compound & theory & remark & result \\
\hline
Y3Pt on amorphous HfSiO4 & r²SCAN with HSE06 band edges & a learned potential made the glass; doubtful & hole injection barrier 5.07 eV \\
film of MoTa on a-Al2O3 & r²SCAN with HSE06 band edges & a learned potential made the glass; doubtful & hole injection barrier 4.47 eV \\
film of Sr on a-HfSiO4 & r²SCAN with HSE06 band edges & a learned potential made the glass; doubtful & hole injection barrier 5.15 eV \\
film of Tl on a-Al2O3 & r²SCAN with HSE06 band edges & a learned potential made the glass; doubtful & hole injection barrier 4.59 eV \\
a-Al0.5Mg0.5O0.76N0.33/GaN interface & r²SCAN with hybrid band edges & a learned potential made the glass & valence-band offset ΔEv (barrier for holes) 0.280 eV \\
film of Pb on a-HfO2 & r²SCAN with HSE06 band edges & a learned potential made the glass; doubtful & hole injection barrier 3.75 eV \\
a-MgZrO3/4H-SiC interface & r²SCAN with hybrid band edges & a learned potential made the glass & valence-band offset ΔEv (barrier for holes) 2.37 eV \\
film of BaGa on a-HfSiO4 & r²SCAN with HSE06 band edges & a learned potential made the glass; doubtful & hole injection barrier 5.12 eV \\